formula  space group  case  theory  remark  result
ordered CdS₀.₂Se₀.₂Te₀.₆  R3m  under uniaxial strain of +0.8% in the [0001] direction  DFT (LDA)  -  energy relative to the unstrained cell 0.355 meV/atom; uniaxial stress, positive in tension 0.461 GPa
NaN₃  C2/m  -  MN12-SX  -  calculated band gap 5.4 eV
MgSc₂In  P4/mmm  -  LAK  doubtful: it includes the strain energy of another functional's geometry  formation energy -0.3 eV/atom
Rb2NaLiTe2  P-4m2  -  GW (G0W0 from HSE06)  -  calculated band gap 3.9 eV
V₄Cr₂N₃  C2  in the Nb₂V₄N₃ lattice  PBEsol+SOC  -  calculated band gap 0.0 eV
Be2Si2P3As  C2  -  N12  -  calculated band gap 1.0 eV
Cu₂ZnCl₄  I-42m  -  DFT (PBEsol)  -  elastic Debye temperature 201.1 K
Fe₂P₂O₇  C2/m  -  DFT (PBEsol)  -  lowest optical phonon at the zone centre (negative if imaginary) 55.05 cm⁻¹
TiSn  P63/mmc  -  WC  -  density of states within about 0.2 eV of the Fermi level 0.641 states/eV per atom; mean Fermi velocity 2.897 10⁵ m/s
TiIr₃O₈  R-3  -  DFT (LDA)  -  density of states within about 0.4 eV of the Fermi level 0.439 states/eV per atom
Ni₂InSn  P6₃/mmc  -  BEEF-vdW  -  density of states within about 0.2 eV of the Fermi level 0.356 states/eV per atom
ScNi₄In  F-43m  -  DFT (PBEsol)  -  resistivity at 300 K 26 μΩ cm
ordered LaCo₂Sb₁.₅As₀.₅  Amm2  -  PBEsol+SOC  -  density of states within about 0.2 eV of the Fermi level 0.687 states/eV per atom; largest spin moment on one atom 0.843 μB; largest orbital moment on one atom, in size 0.075 μB
HfRhNiCu  Pmmm  -  MS-PBEl  -  density of states within about 0.2 eV of the Fermi level 0.267 states/eV per atom; mean Fermi velocity 3.036 10⁵ m/s
Cd2STe  R3m  -  LC-ωPBE  -  calculated band gap 5.4 eV
CsAgAu₂Se₂  C2/m  -  DFT (r2SCAN)  without LO-TO splitting  highest zone-center phonon 247 cm-1
ordered AuGaSe₀.₅Te₁.₅  C2  -  DFT (PBEsol)  -  volume 28 Å³/atom
Rb₄TeHI  I4mm  -  PBEsol+D3(BJ)  -  hole mass (harmonic mean over directions) 1.060 m_e
Mg2InGa  P4/mmm  -  RPA@r²SCAN  -  formation energy -0.1 eV/atom
TiPt2Ag  I4/mmm  -  PET-OMat-S (machine-learned potential)  -  formation energy -0.6 eV/atom
In2Ga3NAs4  R3m  +1% biaxial strain in the (0001) plane  DFT (PBEsol)  -  calculated band gap 0.0 eV
KHBr₂  R-3m  -  vdW-DF2  doubtful: it relaxed to a cell whose proportions differ from the given one's by over 8%  calculated smallest direct gap 4.331 eV
PdAuZn  I4mm  -  DFT (r2SCAN)  -  density of states within about 0.2 eV of the Fermi level 0.288 states/eV per atom; mean Fermi velocity 9.148 10⁵ m/s
Be₂HgSSe₂  Cmc2₁  -  PET-MAD-S 1.6 (machine-learned potential)  -  bulk modulus 70 GPa